Calculated properties

Task: estimate the r²SCANh result for calcium diazenide (CaN2) (I4/mmm, tetragonal).
Answer: volume 12.9 Å³/atom

Q: What does r²SCAN give for BH6Na3 (Cc, monoclinic)?
A: The density is 1.12 g/cm³ and the cohesive energy is 2.66 eV/atom.

Q: What does PBE give for Ir2ScV (I4/mmm, tetragonal)?
A: The volume is 15.5 Å³/atom.

Task: estimate the r²SCANh result for B6CuS3 (F4132, cubic).
Answer: theoretical least direct gap 1.94 eV and density 2.84 g/cm³

Q: What does r²SCAN give for BaNiS2 (P4/nmm, tetragonal)?
A: The density is 4.82 g/cm³, the cohesive energy is 4.58 eV/atom and the states at Fermi level is 0.30 per eV per atom.
In experiments on it, the density is 4.93 g/cm³ (tetragonal, single crystal, from cell volume, X-ray).

Q: What does r²SCAN give for PbTaSe2 (P-6m2)?
A: The net magnetic moment is 0.00 μB/atom.

Task: estimate the r²SCAN+rVV10 result for Ta8W3Re5S2 (P4mm).
Answer: density 16.95 g/cm³, energy above competing phases 71 meV/atom, cohesive energy 8.14 eV/atom and states at Fermi level 0.43 per eV per atom

Task: estimate the HSE06 result for manganese chromate (MnCrO4) (Cmcm, orthorhombic).
Answer: theoretical band gap 1.23 eV

Q: What does PBE give for scandium monotelluride (ScTe) (Cmcm, orthorhombic)?
A: The net magnetic moment is 0.00 μB/atom.

Q: What does r²SCAN+rVV10 give for rock salt GeTh?
A: The formation energy is -0.91 eV/atom.

Task: estimate the r²SCAN result for CdCsSe3Sm (Cmcm, orthorhombic) (remark: 4f moments left out).
Answer: net magnetic moment 0.00 μB/atom

Q: What does r²SCAN give for AlF6Lu (Fm-3m, cubic)?
A: The bulk modulus is 106 GPa.